Si4O5N2/Si(001), O atom (bonded to 2 Si at 1.62 to 1.68 Å with an angle of 129°; 2.1 Å from the defect's centre; 5.3 Å into the amorphous Si4O5N2 from the other interface) at a Si dangling bond (backed by two N and one O) with added Cl (charge 0; 4.2 Å into the amorphous Si4O5N2 from the interface) in a stack by r2SCAN ΔSCF on HSE06 geometries (remark: atoms' shifts narrowly missed their lab check; one small model of the interface) → change in the same atom's O 1s binding energy on introducing the defect 0.27 eV
wurtzite Zn0.67Mg0.33O with La on 8.33% of the cation sites and compensating vacancies on 4.17% of the cation sites, stress-free, one quasi-random Zn26Mg16La4O48 cell, uniform polarization reversal through the layered hexagonal structure by r2SCAN (remark: not checked against measurements; includes an atom's hop to another site) → P_s = ΔP/2 along the c axis 80.7 μC/cm2
amorphous-phase TiSi2O6, one CH4 molecule, at one cell's lowest site, centred 3.01 Å from the nearest atom of the undisturbed glass, closest contact H to O 2.42 Å, at rest by r2SCAN+rVV10 (remark: a learned potential made the glass) → highest harmonic eigenfrequency of the guest with the glass immobilised 3150 1/cm, 2nd highest harmonic frequency of the guest (host atoms fixed) 3140 1/cm, 3rd highest harmonic frequency from the guest-only partial Hessian 3120 1/cm, rigid-host harmonic frequency ω of guest mode 4 (in descending order of frequency) 3000 1/cm, rigid-host harmonic frequency ω of guest mode 5 (in descending order of frequency) 1550 1/cm, rigid-host harmonic frequency ω of guest mode 6 (in descending order of frequency) 1540 1/cm
A-type La2O3, C incorporated on the O sublattice, net spin 1 μB at charge +5 and 0 μB at charge +4, in a metastable form at charge +4 by HSE06 (remark: one charge is never the lowest (negative U); an unsure charge correction; the host also self-traps holes; such values missed their lab check) → full width at half maximum of the emission band at 0 K for hole capture at charge +4 0.63 eV
BN, recoiling B atom, hexagonal BN structure, bonded to 3 N, 192-atom cell at 0 K, at r2SCAN+rVV10's lattice, kicked about 3° off [10-10], 59° from pointing at a bonded neighbour, on a line that passes 0.1 Å from the N atom 2.9 Å ahead, one trajectory after a recoil of 67.5 eV by PBEsol on r2SCAN geometries (remark: not checked against measurements) → highest potential energy of any trajectory frame, referenced to the ideal crystal 45.65 eV
Ga2O3 with an amorphous structure, O atom (neighbours Ga at 1.90 Å (which has 5 O), Ga at 1.90 Å (5 O), Ga at 1.95 Å (6 O)), defect-free, quenched sample 8 by r2SCAN (remark: not checked against measurements; a learned potential made the glass) → O 1s binding energy shift without final-state effects, relative to the O average in the defect-free film -0.47 eV
non-crystalline Ga-Zn oxide of metal composition Ga:Zn = 1:2, Zn atom (bonded to 4 O; 2.64 Å from the defect) at interstitial H (charge -1; as a hydroxyl; nearest metals Ga at 2.4 Å, Ga at 2.6 Å, Zn at 2.6 Å, Zn at 2.8 Å and Zn at 3.0 Å) by HSE06 on r2SCAN geometries (remark: such values missed their lab check; a learned potential made the glass; metals trap two of the electrons, and in HSE06 such forms are almost never as stable as charge +1) → nuclear quadrupole coupling constant C_Q of ⁶⁷Zn 28.6 MHz
thermal ALD of W on W(110) using WCl5 and HCHO, doses: 10 Pa for 2 s then 100 Pa for 10 s, with 5 s purges by a mean-field microkinetic model on rev-vdW-DF2 (worse than guessing on published processes) (remark: this model missed its lab check; saturation is unsure, as dense layers rebuild the surface; no growth of W, with solid C favoured; that may be false, as this functional puts deposition too far uphill) → net W GPC at 100 °C 0.00 atoms/nm², net W GPC at 200 °C 0.00 atoms/nm², net W GPC at 300 °C 0.00 atoms/nm², net W GPC at 400 °C 0.00 atoms/nm²